ordered SnSe₀.₅Te₀.₅ (No. 166), (112̄0) surface plane, 6.6 Å film; LDA (remark: doubtful: it includes the strain energy of another functional's geometry); surface energy: 0.59 J/m²
HfZrCN (R3m), (11-20) surface, 4.9 Å film; PBEsol; surface energy: 3.50 J/m²